Relaxed structures from a DFT study of O on Si's site at the 30° Shockley partial in Si (Fd-3m)

They can include metastable forms and reference structures, such as a clean host or a free molecule. Learned potentials proposed many of the starting structures, and made any amorphous part.

The defect in the dipole's cell (OSi575, charge -2), relaxed in r2SCAN:
576
Lattice="20.5541 -18.8822 0.9265 19.5229 18.8822 -0.7957 0 0 15.3992" pbc="T T T"
Si 11.985 9.037 -0.327
Si 27.565 9.812 -0.255
Si 16.491 5.89 -0.159
Si 25.368 6.676 -0.159
Si 18.698 9.026 -0.151
Si 25.354 9.022 -0.177
Si 14.218 9.836 -0.231
Si 14.236 12.213 -0.231
Si 16.547 3.533 -0.082
Si 23.212 3.534 -0.053
Si 23.159 5.885 -0.118
Si 18.716 6.669 -0.126
Si 20.923 9.807 -0.139
Si 20.935 12.164 -0.119
Si 23.156 12.947 -0.136
Si 16.484 12.969 -0.149
Si 16.538 15.33 -0.091
Si 23.194 15.303 -0.074
Si 21.007 2.741 -0.038
Si 18.784 16.112 -0.049
Si 18.92 -0.401 0.093
Si 14.56 0.387 0.082
Si 21.125 0.388 0.078
Si 16.848 -3.545 0.219
Si 19.056 -2.754 0.195
Si 12.389 -0.417 0.153
Si 12.432 -2.785 0.278
Si 25.763 -2.729 0.269
Si 28.092 -6.639 0.404
Si 10.291 -6.042 0.442
Si 10.291 -3.732 0.443
Si 30.331 -3.407 0.439
Si 30.319 -5.806 0.497
Si 8.05 -6.737 0.56
Si 5.881 -2.781 0.672
Si 32.594 -2.688 0.784
Si 5.959 -0.398 0.846
Si 3.796 0.408 0.926
Si 39.488 -0.397 1.006
Si 37.269 0.403 1.02
Si 32.759 -0.335 1.145
Si 4.068 2.764 1.156
Si 6.336 3.531 1.243
Si 6.38 5.897 1.32
Si 33.092 3.607 1.426
Si 33.122 5.943 1.478
Si 8.628 6.656 1.516
Si 10.871 9.854 1.571
Si 9.194 -0.629 1.722
Si 10.951 2.692 1.68
Si 30.883 2.89 1.708
Si 13.13 5.882 1.675
Si 15.358 6.678 1.745
Si 28.678 6.729 1.655
Si 15.345 9.043 1.709
Si 28.681 9.061 1.655
Si 13.174 3.519 1.764
Si 26.502 3.574 1.85
Si 19.833 5.882 1.81
Si 26.479 5.918 1.77
Si 22.05 6.665 1.809
Si 22.03 9.018 1.786
Si 17.579 9.817 1.765
Si 24.247 9.799 1.758
Si 24.252 12.147 1.774
Si 17.595 12.178 1.781
Si 19.828 12.958 1.809
Si 17.674 2.743 1.867
Si 24.317 2.755 1.885
Si 19.891 3.527 1.879
Si 19.88 15.316 1.87
Si 22.108 16.107 1.868
Si 22.255 -0.398 2.01
Si 28.792 -0.366 2.005
Si 11.254 0.366 2.048
Si 17.814 0.391 2.021
Si 24.447 0.405 1.997
Si 17.942 -16.122 2.071
Si 20.175 -15.326 2.061
Si 20.231 -12.968 2.144
Si 20.187 -3.538 2.128
Si 15.736 -2.759 2.143
Si 22.404 -2.75 2.136
Si 15.608 -0.404 2.055
Si 15.813 -12.165 2.2
Si 22.464 -12.181 2.166
Si 15.822 -9.816 2.232
Si 22.487 -9.821 2.202
Si 18.039 -9.031 2.197
Si 24.72 -9.039 2.25
Si 18.021 -6.678 2.19
Si 24.711 -6.676 2.232
Si 20.239 -5.892 2.182
Si 13.537 -3.56 2.204
Si 26.9 -3.519 2.231
Si 13.577 -5.914 2.252
Si 26.941 -5.881 2.306
Si 9.176 -2.89 2.334
Si 29.122 -2.693 2.308
Si 30.863 0.618 2.253
Si 29.198 -9.842 2.398
Si 11.386 -9.076 2.353
Si 11.38 -6.736 2.377
Si 31.442 -6.644 2.45
Si 6.945 -5.967 2.507
Si 6.967 -3.626 2.548
Si 33.691 -5.892 2.625
Si 33.741 -3.529 2.684
Si 7.261 0.361 2.696
Si 36.006 -2.767 2.778
Si 2.7 -0.404 2.828
Si 0.5 0.401 2.857
Si 36.266 -0.41 2.97
Si 34.103 0.403 2.999
Si 7.481 2.704 3.151
Si 34.192 2.77 3.29
Si 32.022 6.714 3.428
Si 9.751 3.435 3.537
Si 9.751 5.828 3.474
Si 11.984 9.036 3.522
Si 29.782 3.716 3.606
Si 29.783 6.023 3.579
Si 11.984 6.655 3.574
Si 14.224 9.817 3.626
Si 27.58 9.804 3.613
Si 14.248 12.183 3.634
Si 14.314 2.735 3.73
Si 16.483 5.89 3.69
Si 23.169 5.887 3.739
Si 18.71 6.67 3.723
Si 25.378 6.684 3.703
Si 18.695 9.027 3.696
Si 25.36 9.031 3.68
Si 20.92 9.81 3.709
Si 20.937 12.168 3.726
Si 16.49 12.957 3.711
Si 23.162 12.952 3.711
Si 21.015 2.744 3.819
Si 27.639 2.778 3.752
Si 16.537 3.53 3.769
Si 23.22 3.534 3.81
Si 16.55 15.316 3.776
Si 23.213 15.309 3.768
Si 18.789 16.107 3.812
Si 18.961 -0.396 3.945
Si 21.165 0.392 3.939
Si 27.691 0.414 3.911
Si 21.268 -16.117 3.978
Si 16.876 -15.313 4.026
Si 23.514 -15.324 4.012
Si 19.067 -2.751 4.045
Si 25.522 -0.393 3.953
Si 14.45 0.385 3.962
Si 16.914 -12.959 4.106
Si 23.574 -12.964 4.093
Si 19.135 -12.174 4.081
Si 19.148 -9.818 4.118
Si 21.372 -9.034 4.125
Si 21.356 -6.678 4.115
Si 16.91 -5.896 4.118
Si 23.582 -5.896 4.144
Si 16.859 -3.543 4.068
Si 23.53 -3.54 4.083
Si 12.425 -2.78 4.136
Si 25.749 -2.74 4.125
Si 12.237 -0.434 4.057
Si 25.818 -12.188 4.162
Si 25.845 -9.82 4.187
Si 14.715 -9.035 4.17
Si 14.7 -6.686 4.166
Si 12.509 -9.837 4.252
Si 28.084 -9.034 4.299
Si 28.09 -6.655 4.253
Si 10.249 -5.923 4.301
Si 30.327 -5.833 4.345
Si 10.233 -3.56 4.308
Si 30.338 -3.446 4.283
Si 8.048 -6.732 4.422
Si 5.92 -2.8 4.514
Si 32.63 -2.734 4.606
Si 6.13 -0.435 4.629
Si 3.919 0.39 4.721
Si 30.937 0.602 4.71
Si 33.004 -0.401 4.908
Si 39.499 -0.406 4.911
Si 37.311 0.4 4.95
Si 4.082 2.754 4.994
Si 6.346 3.518 5.075
Si 33.13 3.611 5.246
Si 6.385 5.888 5.162
Si 33.138 5.947 5.324
Si 30.938 2.841 5.418
Si 8.631 6.65 5.362
Si 10.87 9.848 5.424
Si 10.922 2.678 5.547
Si 13.118 5.873 5.529
Si 28.693 9.037 5.533
Si 13.156 3.504 5.619
Si 26.497 5.897 5.621
Si 15.352 6.666 5.601
Si 28.704 6.695 5.555
Si 15.344 9.03 5.567
Si 22.026 9.021 5.635
Si 17.58 9.807 5.617
Si 24.243 9.803 5.609
Si 24.244 12.15 5.629
Si 17.605 12.166 5.633
Si 29.007 -0.349 5.746
Si 17.674 2.746 5.714
Si 24.347 2.745 5.739
Si 19.887 3.531 5.727
Si 26.546 3.545 5.683
Si 19.831 5.885 5.658
Si 22.048 6.669 5.657
Si 19.835 12.953 5.659
Si 19.895 15.31 5.72
Si 22.124 16.107 5.712
Si 17.831 0.393 5.846
Si 17.954 -16.116 5.933
Si 20.182 -15.318 5.921
Si 15.636 -0.405 5.863
Si 22.276 -0.399 5.892
Si 24.482 0.394 5.893
Si 20.236 -12.961 5.999
Si 15.826 -12.158 6.048
Si 22.467 -12.174 6.02
Si 18.022 -6.675 6.045
Si 20.24 -5.891 6.036
Si 20.186 -3.536 5.983
Si 15.741 -2.759 5.987
Si 22.403 -2.752 5.993
Si 11.099 0.346 5.997
Si 15.827 -9.81 6.085
Si 22.491 -9.814 6.053
Si 18.043 -9.028 6.05
Si 24.724 -9.033 6.102
Si 24.72 -6.669 6.082
Si 13.582 -5.916 6.097
Si 13.543 -3.563 6.054
Si 26.923 -3.509 6.076
Si 29.159 -2.686 6.142
Si 29.198 -9.85 6.249
Si 11.388 -9.076 6.185
Si 11.383 -6.738 6.183
Si 26.953 -5.875 6.153
Si 31.439 -6.653 6.308
Si 9.148 -2.879 6.313
Si 6.937 -5.969 6.368
Si 6.947 -3.629 6.43
Si 33.691 -5.907 6.479
Si 33.743 -3.547 6.534
Si 36.001 -2.769 6.633
Si 2.786 -0.405 6.635
Si 7.092 0.39 6.648
Si 0.598 0.401 6.679
Si 36.191 -0.405 6.86
Si 34.004 0.434 6.886
Si 9.146 -0.623 6.963
Si 7.449 2.722 7.021
Si 34.169 2.786 7.148
Si 9.742 5.834 7.33
Si 32.032 6.705 7.279
Si 9.734 3.444 7.394
Si 29.851 5.852 7.434
Si 11.979 6.657 7.427
Si 11.983 9.038 7.377
Si 29.893 3.474 7.467
Si 16.487 5.892 7.543
Si 25.374 6.674 7.54
Si 25.356 9.02 7.523
Si 14.223 9.818 7.481
Si 27.572 9.799 7.462
Si 14.25 12.186 7.49
Si 14.325 2.734 7.577
Si 27.678 2.757 7.6
Si 16.542 3.535 7.619
Si 23.216 3.53 7.645
Si 23.163 5.883 7.584
Si 18.712 6.671 7.575
Si 18.695 9.028 7.551
Si 20.919 9.81 7.562
Si 20.932 12.166 7.583
Si 16.496 12.952 7.557
Si 23.153 12.951 7.566
Si 16.562 15.309 7.619
Si 23.192 15.306 7.628
Si 27.951 0.424 7.744
Si 21.01 2.74 7.663
Si 18.804 16.107 7.657
Si 21.289 -16.115 7.826
Si 18.928 -0.4 7.8
Si 25.707 -0.389 7.794
Si 14.554 0.387 7.782
Si 21.136 0.388 7.79
Si 16.868 -15.316 7.883
Si 23.53 -15.323 7.856
Si 23.582 -12.963 7.94
Si 19.135 -12.173 7.935
Si 16.851 -3.542 7.921
Si 23.546 -3.531 7.931
Si 19.06 -2.753 7.898
Si 12.383 -0.418 7.852
Si 16.913 -12.96 7.96
Si 25.826 -12.192 8.009
Si 19.151 -9.816 7.97
Si 25.848 -9.822 8.036
Si 14.711 -9.042 8.023
Si 21.376 -9.031 7.977
Si 14.69 -6.691 8.02
Si 21.364 -6.673 7.965
Si 16.901 -5.897 7.971
Si 23.591 -5.889 7.994
Si 12.43 -2.787 7.979
Si 25.774 -2.741 7.971
Si 12.496 -9.83 8.104
Si 28.086 -9.034 8.149
Si 28.09 -6.654 8.105
Si 10.29 -6.043 8.145
Si 10.29 -3.733 8.144
Si 30.334 -3.433 8.14
Si 30.324 -5.825 8.199
Si 8.053 -6.745 8.27
Si 5.879 -2.777 8.372
Si 32.627 -2.739 8.448
Si 5.953 -0.395 8.546
Si 3.788 0.41 8.628
Si 39.579 -0.408 8.724
Si 37.398 0.397 8.75
Si 32.945 -0.411 8.792
Si 4.066 2.765 8.857
Si 6.335 3.531 8.943
Si 6.379 5.897 9.022
Si 33.13 3.6 9.136
Si 33.137 5.937 9.182
Si 8.627 6.656 9.219
Si 10.87 9.858 9.277
Si 9.189 -0.627 9.421
Si 10.949 2.692 9.38
Si 13.128 5.882 9.377
Si 28.714 6.655 9.359
Si 15.345 9.038 9.422
Si 28.697 9.009 9.359
Si 30.976 2.756 9.457
Si 13.171 3.519 9.464
Si 26.53 3.55 9.501
Si 19.831 5.882 9.508
Si 26.495 5.896 9.452
Si 15.357 6.675 9.452
Si 22.048 6.666 9.505
Si 22.028 9.019 9.484
Si 17.579 9.814 9.471
Si 24.246 9.799 9.455
Si 24.251 12.148 9.473
Si 17.598 12.173 9.491
Si 19.83 12.956 9.515
Si 17.672 2.742 9.565
Si 24.34 2.743 9.568
Si 19.888 3.527 9.575
Si 19.884 15.312 9.581
Si 22.111 16.108 9.575
Si 22.302 -0.399 9.706
Si 11.249 0.366 9.747
Si 17.806 0.389 9.717
Si 24.518 0.394 9.685
Si 17.963 -16.12 9.781
Si 20.189 -15.32 9.768
Si 20.192 -3.536 9.83
Si 15.733 -2.761 9.844
Si 22.412 -2.751 9.839
Si 15.601 -0.407 9.753
Si 29.015 -0.348 9.785
Si 20.239 -12.963 9.85
Si 15.824 -12.165 9.905
Si 22.47 -12.177 9.87
Si 15.826 -9.817 9.936
Si 22.491 -9.817 9.904
Si 18.042 -9.03 9.9
Si 18.025 -6.677 9.892
Si 24.718 -6.672 9.933
Si 20.243 -5.89 9.884
Si 13.535 -3.564 9.905
Si 26.918 -3.516 9.93
Si 24.724 -9.035 9.952
Si 13.575 -5.919 9.955
Si 26.949 -5.879 10.006
Si 9.174 -2.888 10.034
Si 29.145 -2.698 10.016
Si 29.198 -9.841 10.104
Si 11.387 -9.083 10.059
Si 11.378 -6.741 10.081
Si 31.203 0.479 10.106
Si 31.44 -6.638 10.163
Si 6.942 -5.963 10.205
Si 6.964 -3.623 10.248
Si 33.692 -5.889 10.332
Si 33.738 -3.522 10.382
Si 7.257 0.363 10.397
Si 36.019 -2.779 10.474
Si 2.717 -0.405 10.548
Si 0.524 0.4 10.588
Si 34.244 0.371 10.618
Si 36.381 -0.44 10.674
Si 7.481 2.705 10.852
Si 34.203 2.729 10.994
Si 32.015 6.683 11.129
Si 9.751 3.435 11.238
Si 9.751 5.828 11.175
Si 11.984 9.038 11.226
Si 29.803 3.576 11.333
Si 29.804 5.919 11.299
Si 11.984 6.656 11.275
Si 14.22 9.827 11.334
Si 27.58 9.798 11.293
Si 14.239 12.2 11.346
Si 14.313 2.733 11.429
Si 27.613 2.784 11.43
Si 16.484 5.887 11.393
Si 23.17 5.883 11.428
Si 18.71 6.668 11.424
Si 25.382 6.673 11.384
Si 18.696 9.026 11.399
Si 25.361 9.022 11.37
Si 20.921 9.809 11.41
Si 20.939 12.167 11.43
Si 16.486 12.959 11.417
Si 23.163 12.95 11.412
Si 21.018 2.741 11.508
Si 16.537 3.528 11.469
Si 23.225 3.53 11.489
Si 16.539 15.318 11.484
Si 23.214 15.308 11.472
Si 18.782 16.106 11.518
Si 18.958 -0.4 11.632
Si 21.163 0.388 11.615
Si 27.774 0.446 11.608
Si 21.277 -16.115 11.685
Si 16.878 -15.321 11.738
Si 23.52 -15.321 11.717
Si 19.063 -2.755 11.743
Si 25.592 -0.39 11.656
Si 14.446 0.384 11.66
Si 16.911 -12.969 11.814
Si 23.578 -12.961 11.797
Si 19.133 -12.176 11.787
Si 19.148 -9.82 11.822
Si 21.374 -9.032 11.827
Si 21.362 -6.675 11.817
Si 16.905 -5.903 11.818
Si 23.59 -5.888 11.846
Si 16.855 -3.549 11.767
Si 23.544 -3.532 11.785
Si 12.424 -2.781 11.834
Si 25.77 -2.731 11.825
Si 12.234 -0.434 11.755
Si 25.82 -12.184 11.865
Si 25.847 -9.815 11.89
Si 14.708 -9.05 11.872
Si 14.695 -6.697 11.867
Si 12.503 -9.861 11.955
Si 28.083 -9.027 12.004
Si 28.088 -6.646 11.959
Si 10.247 -5.923 11.999
Si 10.232 -3.56 12.006
Si 30.324 -3.433 11.996
Si 8.048 -6.736 12.111
Si 30.316 -5.822 12.059
Si 5.92 -2.797 12.214
Si 32.568 -2.646 12.24
Si 32.696 -0.245 12.222
Si 6.135 -0.434 12.336
Si 3.926 0.39 12.436
Si 39.493 -0.409 12.637
Si 37.301 0.399 12.68
Si 4.086 2.755 12.697
Si 6.35 3.52 12.777
Si 6.388 5.89 12.863
Si 32.989 3.428 12.958
Si 33.062 5.822 13.018
Si 8.633 6.653 13.063
Si 10.87 9.855 13.125
Si 10.924 2.677 13.246
Si 13.12 5.872 13.229
Si 28.688 6.702 13.222
Si 28.686 9.042 13.211
Si 30.728 2.618 13.272
Si 13.158 3.503 13.318
Si 26.484 5.901 13.313
Si 15.353 6.667 13.301
Si 15.344 9.032 13.267
Si 22.029 9.017 13.332
Si 17.58 9.809 13.319
Si 24.245 9.797 13.303
Si 24.247 12.145 13.326
Si 17.602 12.169 13.337
Si 17.677 2.743 13.41
Si 24.328 2.749 13.428
Si 19.892 3.528 13.421
Si 26.522 3.552 13.375
Si 19.834 5.883 13.355
Si 22.05 6.665 13.35
Si 19.834 12.953 13.361
Si 19.89 15.311 13.423
Si 22.121 16.106 13.414
Si 17.831 0.391 13.537
O 30.352 0.979 13.49
Si 17.958 -16.116 13.639
Si 20.186 -15.315 13.625
Si 15.635 -0.406 13.558
Si 22.251 -0.404 13.567
Si 29.023 -0.063 13.56
Si 24.448 0.397 13.552
Si 20.241 -12.957 13.702
Si 15.765 -12.227 13.749
Si 22.473 -12.164 13.722
Si 18.018 -9.057 13.749
Si 18.008 -6.696 13.744
Si 20.228 -5.904 13.734
Si 20.178 -3.546 13.68
Si 15.739 -2.76 13.684
Si 22.395 -2.757 13.687
Si 11.103 0.346 13.698
Si 15.796 -9.86 13.784
Si 22.502 -9.8 13.754
Si 24.739 -9.005 13.803
Si 24.746 -6.631 13.784
Si 13.58 -5.918 13.794
Si 13.542 -3.564 13.752
Si 26.986 -3.404 13.779
Si 29.247 -2.496 13.85
Si 11.384 -9.079 13.879
Si 11.382 -6.74 13.879
Si 26.987 -5.804 13.855
Si 29.199 -9.845 13.95
Si 31.433 -6.643 14.009
Si 9.149 -2.878 14.011
Si 6.937 -5.968 14.058
Si 6.948 -3.629 14.126
Si 33.663 -5.841 14.164
Si 33.687 -3.45 14.215
Si 35.961 -2.744 14.322
Si 2.779 -0.407 14.346
Si 0.586 0.399 14.397
Si 7.1 0.39 14.35
Si 35.998 -0.372 14.501
Si 33.72 0.453 14.48
Si 9.152 -0.624 14.666
Si 7.453 2.723 14.722
Si 34.126 2.762 14.856
Si 9.745 5.834 15.028
Si 32.015 6.694 14.967
Si 9.737 3.445 15.094
Si 29.803 5.941 15.13
Si 11.982 6.657 15.125
Si 29.784 3.6 15.185
Si 14.329 2.734 15.276
Si 27.6 2.8 15.333
Si 21.291 -16.116 15.527
Si 25.567 -0.386 15.485
Si 27.744 0.456 15.455
Si 16.837 -15.331 15.575
Si 23.531 -15.322 15.556
Si 23.585 -12.962 15.639
Si 19.119 -12.182 15.631
Si 23.539 -3.533 15.626
Si 16.892 -12.976 15.655
Si 25.827 -12.188 15.707
Si 19.143 -9.825 15.667
Si 25.851 -9.816 15.735
Si 14.704 -9.047 15.717
Si 21.369 -9.035 15.674
Si 14.687 -6.695 15.716
Si 21.359 -6.678 15.663
Si 16.898 -5.9 15.668
Si 23.586 -5.889 15.691
Si 12.492 -9.837 15.795
Si 28.086 -9.024 15.847
